First-principles data

platinum palladium nickel silicide (PtPdNi2Si2) (P4mm, tetragonal), +0.8% uniaxial strain along [001] by r2SCAN → resistivity ρ at 300 K 11.5 μΩ cm
MnF2Cl2 (P2/c), at 4.5 GPa by r2SCAN+rVV10 → magnetization M 0.60 Bohr magnetons per atom
ZrTiTe4 (C2/m), +2.4% uniaxial strain along [100] by rVV10 (remark: without LO-TO splitting) → highest Γ-point phonon frequency 225 cm-1
As2 Ga3 In3 Sb4 (Pmm2, orthorhombic) by PET-OMAD-S (machine-learned potential) → θD from elastic constants 218.7 K
Al2 As1 B2 N1 P2 (C2, monoclinic) by HSE06 → calculated VBM–CBM gap 0.81 eV
Mo2H (C2/m), on the lattice of V2H by N12 → DOS near EF (about ±0.2 eV) 0.702 states/eV per atom, ⟨vF⟩ 5.141 10⁵ m/s
intermetallic PdGa2 (Fm-3m, cubic) by r2SCAN → lowest zone-centre optic mode frequency (negative when imaginary) 155.9 cm-1
F2 Lu2 O1 Se1 (R-3m, rhombohedral) by HSE06 → calculated minimum direct band gap 3.784 eV
C1 Pb1 Si1 (P-3m1, trigonal) by PBEsol (remark: doubtful: the cell is unstable against strain in DFT) → single-crystal elastic constant C11 96.32 GPa, single-crystal elastic constant C12 40.28 GPa, single-crystal elastic constant C13 23.37 GPa, single-crystal elastic constant C33 86.89 GPa, single-crystal elastic constant C44 -15.77 GPa
Ba1 H1 Mg1 P1 (P63mc, hexagonal), -3% biaxial strain in the (0001) plane by r2SCAN+D3(BJ) → mean atomic volume 21.8 Å3/atom
cesium potassium indium bromide (Cs2KInBr4) (P2/m, monoclinic) by TASK → conduction-band effective mass 0.79 m0
intermetallic TaZn5 (P-62m, hexagonal) by LDA → DOS near EF (about ±0.2 eV) 0.527 states/eV per atom